{"formula": "Nb5Si3(101) (I4/mcm)/Ta3N5(001) (Cmcm) interface", "xc": "r²SCAN+rVV10", "remark": "this method failed a lab check: work of separation", "W_sep [J m⁻²]": 3.26}
{"formula": "PdSi(011) (MnP type) with an AgMg(110) overlayer", "xc": "r²SCAN+rVV10", "W_sep [J m⁻²]": 2.15, "W_adh (upper limit 2 × metal surface energy) [J m⁻²]": 2.15, "wetting angle [°]": 14, "interface spacing [Å]": 1.93}
{"formula": "ScAl3(111) (Pm-3m)/BN(0001) (P63/mmc) interface", "xc": "r²SCAN+rVV10", "remark": "this method failed a lab check: work of separation", "W_sep [J m⁻²]": 0.34}
{"formula": "Ga2O3(100) (C2/m)/SrNiF6(11-20) (R-3m) interface", "xc": "r²SCAN+rVV10", "W_sep [J m⁻²]": 0.40, "shortest interatomic distance across the interface [Å]": 2.18, "interface dipole barrier [eV]": -0.38}
{"formula": "BAsO4(100) (I-4)/NiF2(110) (P42/mnm) interface", "xc": "r²SCAN+rVV10", "W_sep [J m⁻²]": 0.90, "shortest interatomic distance across the interface [Å]": 1.45, "interface dipole barrier [eV]": 0.41}
{"formula": "Pt5Se4(10-2) (P21/c)/Bi(0001) (R-3m) interface", "xc": "r²SCAN+rVV10", "W_sep [J m⁻²]": 0.82, "shortest interatomic distance across the interface [Å]": 2.71, "contact potential difference [eV]": 1.13}
{"formula": "WS2(0001) (P63/mmc)/Ag2BaS2(0001) (P-3m1) interface", "xc": "r²SCAN+rVV10", "W_sep [J m⁻²]": 0.47, "shortest interatomic distance across the interface [Å]": 2.79, "interface dipole barrier [eV]": -0.23}
{"formula": "Y2C(10-14) (R-3m)/Cu3VS4(100) (P-43m) interface", "xc": "r²SCAN+rVV10", "remark": "this method failed a lab check: work of separation", "W_sep [J m⁻²]": 1.62}
{"formula": "Y2SiO5(−111) (X2 oxyorthosilicate type) with a Ni(111) overlayer", "xc": "r²SCAN+rVV10", "remark": "this method failed a lab check: a work of adhesion's change between two substrates", "W_sep [J m⁻²]": 1.21, "W_adh (upper limit 2 × metal surface energy) [J m⁻²]": 1.21, "wetting angle [°]": 121}
{"formula": "C2/m TaAs2(100) on Pnma GeSe(100)", "xc": "r²SCAN+rVV10", "remark": "this method failed a lab check: work of separation", "W_sep [J m⁻²]": 0.73}
{"formula": "SnO2(110) (P42/mnm)/AlGaN2(010) (Pmc21) [wurtzite (10-10)] interface", "xc": "r²SCAN+rVV10", "W_sep [J m⁻²]": 1.35, "shortest interatomic distance across the interface [Å]": 1.84, "interface dipole barrier [eV]": 1.02}
{"formula": "Ag2F(01-11) (P-3m1)/CoSi(110) (P213) interface", "xc": "r²SCAN+rVV10", "W_sep [J m⁻²]": 1.78, "shortest interatomic distance across the interface [Å]": 1.73, "contact potential difference [eV]": -0.33}
{"formula": "NaI(100) (Fm-3m)/Cu2ZnGeS4(001) (I-42m) interface", "xc": "r²SCAN+rVV10", "W_sep [J m⁻²]": 0.29, "shortest interatomic distance across the interface [Å]": 2.66, "interface dipole barrier [eV]": -0.60}
{"formula": "MgWO4(110) (P2/c)/InGaAs2(100) (P-4m2) [zincblende (110)] interface", "xc": "r²SCAN+rVV10", "W_sep [J m⁻²]": 0.41, "shortest interatomic distance across the interface [Å]": 2.24, "interface dipole barrier [eV]": -0.06}
{"formula": "Pt2Si(112) (I4/mmm)/Zn3P2(100) (P42/nmc) interface", "xc": "r²SCAN+rVV10", "remark": "this method failed a lab check: work of separation", "W_sep [J m⁻²]": 2.03}
{"formula": "P-3m1 Li2CeP2(0001) on Fm-3m ZrO2(111)", "xc": "r²SCAN+rVV10", "W_sep [J m⁻²]": 0.65, "shortest interatomic distance across the interface [Å]": 1.93, "interface dipole barrier [eV]": -1.23}